r2SCAN+SOC run on In4PbS3 in I4/mmm finished: formation energy = -0.41 eV/atom
MS-PBEl run on AgMnO2 (silver manganese oxide) in C2/m (remark: not the ground state) finished: volume = 12.8 Å³/atom
r2SCAN run on HgO2 (mercury oxide) in Pa-3, under an applied pressure of 15 GPa finished: lattice constant a = 5.292 Å, density = 10.42 g/cm³, mean distance to the nearest neighbour = 1.737 Å, change in volume = -10.33 %
SevenNet-0 (machine-learned potential) run on Ti3CO8 in P1 (remark: without LO-TO splitting) finished: highest zone-center phonon frequency = 1131 cm-1